Calculated properties

DD-PBE0 on HSE06 geometries predicts that F_i in bixbyite In2O3 (charge 0, spin 1/2, about C1 symmetry, nucleus: O with 4 In at 2.14 to 2.23 Å, 2.67 Å from the atom with the most spin) has an isotropic ¹⁷O hyperfine coupling a of -10.9 MHz, an axial ¹⁷O hyperfine coupling b (A∥ = a + 2b) of -11.1 MHz, a quadrupole coupling eQVzz/h of ¹⁷O of 0.98 MHz and a net spin on the atom (in its Voronoi cell) of 0.061 electrons.

HSE06-D3(BJ)//r²SCAN+rVV10 predicts that the etch step (*Si)SiH(OH)2 + H2O(g) → *SiH + SiH(OH)3(g) (H2O breaking the last Si-Si back bond) on Si(111) with one H on each top Si atom (surface area of 1.15 nm² per cell) (remark: r2SCAN+rVV10 missed its lab check on barriers) has an activation barrier (from the adsorbed state) of 1.29 eV, a transition-state energy (relative to the separated reactants) of 0.88 eV and a reverse barrier (from the adsorbed products) of 1.83 eV.

PBEsol (partly with r²SCAN force constants) + T-matrix and Boltzmann transport gives As on Ga's site in β-Ga2O3 (C2/m) (octahedral Ga site, neutral, 1e20 defects/cm³) (remark: the same calculation in r2SCAN missed its lab check; the longest shear waves are probably too slow) a mean phonon-defect scattering rate from the force-constant change alone (1 THz) of 0.19 ns⁻¹.

r2SCAN meta-GGA predicts that an In atom (bonded to 5 O; 2.67 Å from the defect) at interstitial H (charge +1; as a hydroxyl; nearest metals Zn at 2.2 Å, In at 2.6 Å, In at 2.7 Å, In at 2.8 Å and In at 2.9 Å) in a-InGaZnO (In:Ga:Zn = 10:1:1) (remark: not checked against measurements; a learned potential made the glass; without the cell's charged background, about 0.2 eV higher per unit of positive charge; with the core hole its sign may differ) has an initial-state In 1s binding-energy shift (relative to its element's mean in the defect-free film) of -0.24 eV and an initial-state In 1s binding-energy shift (relative to the same atom without the defect) of 0.11 eV.

rev-vdW-DF2 gives BO adsorbed on Ir(111) (remark: this method missed its lab check) a formation energy (against BH3(g), H2O(g) and H2(g)) of -2.08 eV.

r²SCAN+rVV10//rev-vdW-DF2 gives an adlayer of Cp on Al/Ni-terminated NiAl(110) (1.64 nm² cell) (remark: not checked against measurements; a forced packing, past saturation) a mean formation energy per adsorbate (6.1 per nm², against CH4(g) and H2(g)) of 7.41 eV.

r2SCAN meta-GGA gives the hcp Ru(0001) / 4 atomic planes of fcc Ir(111) / hcp Ru(0001) junction (stacking listed from the bottom, up to 0.4% strain, close-packed rows aligned) (remark: an idealized interface) a net Bader charge per area of the lower Ru of 1.9 e/nm², a net Bader charge per area of the Ir of -3.7 e/nm² and a net Bader charge per area of the upper Ru of 1.9 e/nm².

DFT (PBEsol) predicts that O hopping between interstitial positions in B1 ZrN (path: the lowest for long-range travel) (remark: not checked against measurements) has a migration barrier at a hydrostatic volume change of -1.5% of 2.515 eV, a migration barrier at a hydrostatic volume change of +1.5% of 2.359 eV, a migration barrier at -2% biaxial strain in the (001) plane in the most favourable orientation of 2.235 eV, a migration barrier at +2% biaxial strain in the (001) plane in the most favourable orientation of 1.700 eV, a migration barrier at -1% strain under uniaxial stress along [100] in the most favourable orientation of 2.195 eV and a migration barrier at +1% strain under uniaxial stress along [100] in the most favourable orientation of 2.264 eV.

CCSD(T)//ωB97X-D3(BJ) predicts that e + BiBr → Bi+ + Br- + e (ion-pair production, gas phase) (remark: not checked against measurements; an atom's spin-orbit lowering may be too small) has a thermochemical threshold energy at 0 K of 6.52 eV.

ωB97M-V//ωB97X-D3(BJ) predicts that the gas-phase dissociation SiCl3(OCH2CF3)⁻ → SiCl3 + OCH2CF3⁻ (remark: not checked against measurements) has a dissociation energy at 0 K of 3.26 eV.

r²SCAN+rVV10//rev-vdW-DF2 gives the reaction AlH(CH3)2Br* + ScBr2* → AlH(CH3)Br* + Sc(CH3)Br2* on Al/Sc-terminated Al3Sc(111) (remark: the same calculation in rev-vdW-DF2 missed its lab check; the saddle is only one stage's, and another may be higher; DFT didn't follow the whole path) an activation barrier from the separately adsorbed reactants of 0.71 eV.

scalar-relativistic r²SCAN predicts that the isolated neutral B–Se diatomic system (b = 0 trajectory on the lowest electronic state found, as a function of relative translational energy) (remark: not checked against measurements) has a distance of closest approach (at 1000 eV) of 0.3524 Å and a distance of closest approach (at 3000 eV) of 0.2111 Å.

r²SCAN+rVV10//rev-vdW-DF2 gives the reaction Ru(C2H5)Cp(CO)2* + O* → Ru(C2H5)Cp(CO)* + CO2* on Ru(10-15) (remark: the same calculation in rev-vdW-DF2 missed its lab check; a lower path, on which other bonds change too, may exist; a much lower path may exist) an activation barrier from the separately adsorbed reactants of 2.24 eV.

HSE06 hybrid DFT gives Ge on Si's site next to O on N's site in β-Si3N4 (P63/m) (charge 0, spin 1/2, on the N site with 3 Si at a mean 1.73 Å, about Cs symmetry, nucleus: O with 2 Si at 1.64 Å, part of the defect, 3.21 Å from the atom with the most spin) (remark: this charge is never the stable one) a principal ¹⁷O hyperfine value (smallest in size) of 0.07 MHz, a principal ¹⁷O hyperfine value (middle in size) of 0.44 MHz, a principal ¹⁷O hyperfine value (largest in size) of 0.47 MHz and a core-polarization part of the isotropic ¹⁷O hyperfine coupling of -0.01 MHz.

PBEsol ΔSCF on HSE06 geometries gives a Si atom (bonded to 4 O at 1.61 to 1.64 Å; 1.4 Å into the amorphous SiO2 from the interface) in a stack of SiO2 on unstrained Si0.75Ge0.25(001) (remark: atoms' shifts narrowly missed their lab check; one small model of the interface; the alloy is an ordered stand-in; the frozen core made Si's shifts 12% too large in test molecules; includes this model's interface dipole) a core-level Si 2p binding-energy shift (relative to the mean line inside the Si0.75Ge0.25) of 3.16 eV, an initial-state part of the Si 2p shift (relative to the mean line inside the Si0.75Ge0.25) of 1.29 eV and a final-state (screening) part of the Si 2p shift (relative to the mean line inside the Si0.75Ge0.25) of 1.87 eV.

HSE06 on r²SCAN+rVV10 geometries gives a bilayer of WSSe (S-W-Se from the bottom) on MoSe2 in AbA CaC stacking (sites lettered from the bottom, anions in capitals, strained to a common lattice) (remark: not checked against measurements) a theoretical band gap of 1.5 eV.

RPBE//rev-vdW-DF2 predicts that the CoF2 adsorbate on the Co/Si-terminated CoSi(100) facet (remark: the same calculation in rev-vdW-DF2 missed its lab check; some starts fell apart, so it may be short-lived) has an adsorption energy (negative if bound) of -2.14 eV and a formation energy (against Co(s), HF(g) and H2(g)) of -0.25 eV.

RPBE//rev-vdW-DF2 gives the reaction CH3NCCH2* → CH3NC* + CH2* on Si-terminated MnP-type RhSi(011) (axes b < a < c) an activation barrier from the adsorbed reactant of 1.40 eV and an energy of the transition state relative to the gas-phase reactant of 0.16 eV.

transition-state theory on r²SCAN+rVV10 predicts that the reaction La-O + H2O → La-OH + H-O of one molecule with one La-O bond in amorphous LaAlO3 (at one 2.48 Å bond picked as typical, with the attacked La bonded to 8 O, and the leaving O to 4 La at angles of 94°, 98° and 147° to the bond) (remark: not checked against measurements; a learned potential made the glass; other bonds change too; may be several orders of magnitude too high; the search is unsure in glasses with a metal; the attacked bond doesn't fully break; no tunnelling or back reaction) has a log10 of the rate constant in s⁻¹ (once the molecule is beside the bond, 25 °C) of 11.1 and a log10 of the rate per bond in s⁻¹ (in equilibrium with the gas at 1 bar, 25 °C) of 5.8.

harmonic transition-state theory on rev-vdW-DF2 gives the reaction Cu(dmap)2* → Cu(CH3N(CH3)CH2C(CH3)O)(dmap)* + H* on Al-terminated θ-CuAl2(001) precovered with 21.9 Cu per nm² (1.83 nm² cell, dmap: 1-dimethylamino-2-propoxide) (remark: this method missed its lab check on clean surfaces' barriers; the surface itself rearranges; a bond is so stretched that an adsorbate may be little more than its pieces; the layer has a lower arrangement that the search missed; the barrier may be far too high, as the path may not begin at the reactant's lowest pose; the layer rearranges into a lower form than its reference; the layer is metastable; may be too fast, as any rise to the separated fragments isn't counted) a log10 of the forward rate constant in s⁻¹ (200 °C) of 1.0, a log10 of the forward rate constant in s⁻¹ (300 °C) of 3.2 and a log10 of the forward rate constant in s⁻¹ (400 °C) of 4.8.

ωB97X-D3(BJ) gives the transition state of the gas-phase reaction SiCl3(CH2CH2CH3) + SiH3OSiOSiH3 → SiCl(OSiH3)2(SiCl2(CH2CH2CH3)) (singlet path; second reactant: a molecular model of a twofold Si, which is a silylene; surface modeled: silica) a Si-Cl distance (breaking bond) of 2.15 Å, a Si-Cl Mayer bond order (breaking bond) of 0.94, a Si-Si distance (forming bond) of 2.57 Å, a Si-Si Mayer bond order (forming bond) of 0.66, a Si-Cl distance (forming bond) of 2.89 Å and a Si-Cl Mayer bond order (forming bond) of 0.19.

r²SCAN+rVV10 gives the removal of one surface atom as CuBr(g) on Br/Cu(110) with 8.4 Br atoms nm⁻² adsorbed on the originally clean surface (surface area of 0.72 nm² per cell) (remark: not checked against measurements; an upper bound) a removal energy (at the easiest site found, with any ligands taken from the surface) of 3.60 eV.

ωB97M-V//ωB97X-D3(BJ) gives gaseous P(NMe2)2 (name: bis(dimethylamido)phosphorus) a P 3p share of the orbital emptied by vertical ionization of 67 %, a N 2p share of the orbital emptied by vertical ionization of 23 %, a H 1s share of the orbital emptied by vertical ionization of 5 % and a root-mean-square radius of the orbital emptied by vertical ionization of 1.8 Å.

r²SCAN + Boltzmann transport gives the clean, atomically smooth (100) surface of body-centered cubic tungsten (single primitive cell in the surface plane, no lateral supercell) (remark: this method missed its lab check; the bare face reconstructs in a wider cell) a diffuseness 1 - p of electron scattering (share of drift momentum lost, 0 if specular) of 0.671, an added resistivity times thickness per surface of a thick film of 13.04 μΩ cm nm, a diffuseness 1 - p of electron scattering (share of drift momentum lost, 0 if specular) (before relaxation) of 0.597 and an added resistivity times thickness per surface of a thick film (if it were fully diffuse) of 19.45 μΩ cm nm.

HSE06 on r²SCAN geometries gives an In atom (bonded to 5 O at 2.08 to 2.29 Å) in amorphous form of InGaZnO4 (defect-free quenched configuration #1) (remark: such values missed their lab check, which had only other elements; a learned potential made the glass) a quadrupole coupling C_Q of ¹¹⁵In of 279 MHz.

r²SCAN+rVV10 gives a slab model of the orthorhombic Pca21 ZrO2 (101) surface (free-standing, 12 cation layers) (polar axis [001], coverage of 3 H2O per 37 Å² on each face, with 1 H⁺ per 37 Å² shifted from the positive face to the negative face) (remark: not checked against measurements) a mean bond length of H2O bound to 1 cation (at the polarization's negative face) of 2.39 Å and a mean Bader charge of H2O bound to 1 cation (at the polarization's negative face) of 0.00 e.

HSE06 on r²SCAN+rVV10 geometries gives Ga0.75Sc0.25N in the zinc blende structure with compensating vacancy concentrations of 4.17% on the cation sublattice and 4.17% on the nitrogen sublattice (zero stress, one Ga34Sc12N46 special quasirandom structure (SQS)) (remark: not checked against measurements) a highest filled level relative to the wurtzite phase's (aligned at the anions) of 0.32 eV and a lowest empty level relative to the wurtzite phase's (aligned at the anions) of -0.37 eV.

PBEsol on r²SCAN+rVV10 geometries predicts that a free-standing (111) film of 5 cation layers cut from polar orthorhombic (Pca21) HfO2 (polar axis c, with 3 HCl taken up on each face per 45 Å² cell) (remark: not checked against measurements) has an energy of the crystal that it was cut from relative to the bulk monoclinic (P21/c) phase of 60.0 meV per cation.

r2SCAN meta-GGA gives a Ti atom (bonded to 1 O at 2.00 Å and 5 N at 2.03 to 2.22 Å; in the electrode's outer plane) in a stack of TiN(001)/monoclinic HfO2(010)/TiN(001) capacitor with excess oxygen (3.7 atoms/nm²) (remark: one small model of the interface) a Bader charge of Ti (ground state) of 2.02 e.

PBEsol + dilute-defect thermodynamics gives Al_i in Ru2Al3 (I4/mmm, No. 139) (aluminum split-interstitial pair centered on an aluminum lattice site, approx. ⟨010⟩-oriented) (remark: not checked against measurements; uses lower magnetic states in which it wasn't relaxed) an effective (Arrhenius) formation energy at 300 °C (stoichiometric crystal) of 5.14 eV, an effective (Arrhenius) formation energy at 300 °C (0.2 at.% excess Al) of 4.40 eV and an effective (Arrhenius) formation energy at 300 °C (0.2 at.% excess Ru) of 5.88 eV.

transition-state theory on RPBE with PBEsol's prefactor predicts that a single Ni adatom on Ti(0001) (remark: the same calculation in r2SCAN+rVV10 missed its lab check on barriers; only a scale, as the barrier is under 3 kT) has a rate per path of hopping in the easiest direction (400 °C) of 2.1e+11 s⁻¹.

B2GP-PLYP-D3(BJ)//ωB97X-D3(BJ) predicts that dissociative electron attachment to gas-phase CH3CHF2 yielding CH3CHF⁻ + F (parent molecule: 1,1-difluoroethane) (remark: not checked against measurements) has a thermochemical threshold energy at 0 K of 5.11 eV.